Calculated properties

With PBEsol on r2SCAN+rVV10 geometries, we obtain for perovskite SrTiO3 with 2 Er for Ti and 1 O vacancy in 4 formula units (lowest arrangement found, stress-free, space group Pm, pseudocubic axes a ≤ b ≤ c) (remark: not checked against measurements) a ⟨Z*aa⟩ of Er of 4.50 e, a mean erbium dynamical effective charge along the b axis of 4.44 e, an average c-axis Born charge of erbium of 4.15 e, a ⟨Z*aa⟩ of O of -2.62 e, a mean oxygen dynamical effective charge along the b axis of -2.72 e and an average c-axis Born charge of oxygen of -2.32 e.